DFT results

rutile GeO2 (P42/mnm) with a 1.04% H fraction on the O sublattice (7.5×10²⁰ cm⁻³) (regularly spaced neutral dopants, constrained to the pristine r2SCAN cell, no SO coupling) was studied in TASK on r2SCAN geometries (remark: not checked against measurements), where its Fermi level position above the conduction band edge of the undoped host in the rigid-band approximation (RBA) at the same electron count equals 0.834 eV and its rigid-band density of states at the Fermi level of the undoped host at the same electron concentration equals 1.6e+21 per eV per cm³.